fluorinated (001)-oriented m-HfO₂ slab with 7.6 bridge-bonded F atoms per nm², intact adsorbed N2, areal coverage of 0.95 per square nanometer by r²SCAN on r²SCAN+rVV10 geometries (remark: one of several forms of this termination; the surface is metastable, as it has a lower form) => shift of the vacuum level by the adsorbate (relative to the adsorbate-free surface) -0.29 eV